First-principles data

Calculations on the nearest metal to an H on metal at an O vacancy holding two H (charge +2) in a-In-Ga-O (cation ratio In:Ga = 1:5) with HSE06 ΔSCF on r2SCAN geometries (remark: not checked against measurements; a learned potential made the glass; without the cell's charged background, about 0.2 eV higher per unit of positive charge; some sites include a lasting rearrangement of the glass) yield an average Ga 2p binding energy shift for 9 sites occupied by Ga, with respect to the Ga average in the defect-free film of 0.23 eV, a minimum Ga 2p core-level shift (CLS) across 9 Ga sites, referenced to the mean Ga binding energy in the defect-free film of -0.12 eV, a Ga 2p chemical shift with respect to the average Ga 2p binding energy in the defect-free film, highest of 9 sites where that atom is gallium of 0.58 eV, an average Ga 2p BE shift for the 4 sites with 3 O and 1 H nearest neighbors (vs. the Ga mean in the defect-free film) of 0.37 eV and an average Ga 2p BE shift for the 5 sites with 4 O and 1 H nearest neighbors (vs. the Ga mean in the defect-free film) of 0.12 eV.

Calculations on a Ga atom (neighbours O at 1.83, 1.91, 1.94 and 2.23 Å; H at 1.63 Å; nearest metal In at 2.84 Å; 1.63 Å from the defect) at an O vacancy holding one H (charge -1; as H on metal; the missing O was bonded to 2 In, 1 Ga and 1 Zn; nearest metals Ga at 1.9 Å, Zn at 2.1 Å, In at 2.2 Å, In at 2.4 Å and In at 3.6 Å) in non-crystalline In–Ga–Zn oxide with [In]:[Ga]:[Zn] = 3:2:1 with LAK ΔSCF on r2SCAN geometries (remark: not checked against measurements; a learned potential made the glass; it may ionize in a larger cell; metals trap two of the electrons, and in HSE06 such forms are almost never as stable as charge +1; without the cell's charged background, about 0.2 eV higher per unit of positive charge) yield an E<sub>B</sub>(Ga 2p) − ⟨E<sub>B</sub>(Ga 2p, defect-free film)⟩ of -0.26 eV.

Calculations on a Ga atom (with a share of the trapped electrons; neighbours O at 1.86, 1.88 and 2.03 Å; nearest metal Ga at 2.39 Å; 1.89 Å from the defect) at an O vacancy (charge 0; the missing O was bonded to 3 Ga; nearest metals Ga at 1.4 Å, Ga at 1.9 Å, Ga at 2.7 Å, Zn at 3.2 Å and Ga at 3.5 Å) in a-Ga-Zn-O (cation ratio Ga:Zn = 2:1) with HSE06 ΔSCF on r2SCAN geometries (remark: not checked against measurements; a learned potential made the glass) yield an E<sub>B</sub>(Ga 2p) − ⟨E<sub>B</sub>(Ga 2p, defect-free film)⟩ of -0.71 eV.